Computed values

rutile-type WO<sub>2</sub>, (101)-oriented surface, 9.4 Å thin film
functional: rev-vdW-DF2
remark: doubtful: it includes the strain energy of another functional's geometry
surface energy: 1.35 J/m²

Cd2TaNbO7 in Cm
functional: HSE06+BSE
median energy of the optical transitions: 7.853 eV

TiNbC<sub>2</sub> in P4/mmm, (110)-oriented surface, 4.4 Å thin film
functional: r2SCAN meta-GGA
surface energy: 1.80 J/m²

CuGa<sub>2</sub>AsTe<sub>2</sub>, thin film exposing the (100) face, ca. 10 Å thick, in the ordered crystal's own setting, outermost As sites occupied by P
functional: HISS
calculated band gap: 0.59 eV

NaMnSi<sub>2</sub>O<sub>6</sub> pyroxene, (110)-oriented surface, 12.6 Å thin film
functional: r2SCAN+rVV10
largest spin moment on one atom: 3.436 μB

NaCl-type InAs, (110)-oriented surface, 4.0 Å thin film
functional: r2SCAN+SOC
work function: 4.70 eV
measured: InAs (F-43m): work function 4.9 eV (single crystal, (110) face, n-type)

Bi2CuO4 in I4/mmm, (100) surface, 5.9 Å film
functional: HSE06 hybrid DFT
density of states within about 0.2 eV of the Fermi level: 0.060 states/eV per atom

Ca<sub>6</sub>PdAu<sub>5</sub> in C2/m, Sr-for-Ca substitution (next to 6 Au and 2 Pd), sublattice concentration 1/18
functional: r2SCAN meta-GGA
density of states within about 0.4 eV of the Fermi level: 0.552 states/eV per atom

FeMn2S4 in Cm, neutral Mn vacancy (4-fold site), 28-atom cell, from the pure elements
functional: HSE06 hybrid DFT
remark: doubtful: it includes the strain energy of another functional's geometry
defect formation energy: 1.14 eV

Sc<sub>2</sub>Cu<sub>10</sub>Ga<sub>13</sub>Si in Cm
functional: DFT-LDA
density of states within about 0.4 eV of the Fermi level: 0.271 states/eV per atom

NbNiGe in Pnma, (010)-oriented surface, 7.5 Å thin film
functional: DFT (PBEsol)
density of states within about 0.2 eV of the Fermi level: 0.912 states/eV per atom

Mg<sub>2</sub>Au<sub>3</sub>Ag<sub>2</sub>Hg<sub>2</sub> in Cm
functional: MACE-MPA-0 (machine-learned potential)
volume: 18.9 Å³ per atom

Mo<sub>2</sub>SSe<sub>2</sub>Te, Br-for-S substitution in a sheet, doped with 25% bromine
functional: DFT-LDA
remark: doubtful: the moment doesn't fit the electron count, so bands are partly filled on this k-mesh
net spin moment of the cell: 0.604 μB
largest spin moment on one atom: 0.194 μB

ScTi<sub>3</sub>In<sub>3</sub> in P6<sub>3</sub>/m, (10-11)-oriented surface, 7.8 Å thin film
functional: r2SCAN+D3(BJ)-ATM
remark: doubtful: it includes the strain energy of another functional's geometry
surface energy: 1.64 J/m²

Sb<sub>4</sub>SeTe<sub>5</sub> in Imm2, neutral missing Sb atom (site 2 of 4), 30-atom supercell
functional: r2SCAN meta-GGA
remark: doubtful: the cells may differ in a second way, such as a distortion that only some of them made, so their differences needn't come from the stated change
density of states within about 0.4 eV of the Fermi level: 0.470 states/eV per atom

B2 UAs, (110)-oriented surface, 9.8 Å thin film
functional: DFT-LDA
net moment: 1.25 μB per atom

BaSrCu<sub>2</sub>Si<sub>2</sub> in P-3m1, (11-20)-oriented surface, 6.1 Å thin film
functional: DFT-LDA
density of states within about 0.2 eV of the Fermi level: 0.651 states/eV per atom

Pt<sub>2</sub>Au<sub>13</sub> in P-1
functional: HISS
density of states within about 0.4 eV of the Fermi level: 0.224 states/eV per atom

BaSr2FeO5 in Immm
functional: DFT-LDA
net moment: 0.31 μB per atom

Ru2PtAl3 in P4/mmm, (101) surface, 11.4 Å film
functional: SCAN+rVV10
remark: doubtful
density of states within about 0.2 eV of the Fermi level: 0.471 states/eV per atom

SrSiO<sub>3</sub> in Pm-3m, Re-for-Si substitution, sublattice concentration 1/8
functional: DFT-LDA
net spin moment of the cell: 3 μB
largest spin moment on one atom: 1.242 μB

Au<sub>5</sub>In<sub>8</sub>Sb<sub>2</sub> in Cm, neutral missing In atom (site 4 of 8), 45-site supercell, all Δμ = 0 relative to the elemental phases
functional: HSE06 hybrid DFT
remark: doubtful: it includes the strain energy of another functional's geometry
defect formation energy: 0.13 eV

BaIr<sub>2</sub>O<sub>6</sub> in P-31m, neutral missing Ir atom, 27-atom supercell
functional: HSE06 hybrid DFT
density of states within about 0.4 eV of the Fermi level: 0.302 states/eV per atom

BaPtGa<sub>2</sub> in R-3m, (11-20)-oriented surface, 8.6 Å thin film
functional: r2SCAN meta-GGA
calculated band gap: 0.00 eV